First-principles data

bare Cu2O(111), surface Cu atom (bonded to O, and to Cl of the adsorbate; 0.7 Å below the adsorbate-free surface's top heavy atom; one of 3 alike) beside the adsorbed product of the step HfCl4 → HfCl3* + Cl*, coverage 0.81 per nm²
functional: r2SCAN ΔSCF on r2SCAN+rVV10 geometries
remark: its lab check passed, but had no case like this; another termination may be more stable; the surface is metastable, as it has a lower form; the product may have lower forms; less sure for a transition metal in a compound
Cu 2p3/2 XPS shift due to initial-state effects, measured from the substrate's own peak: -0.29 eV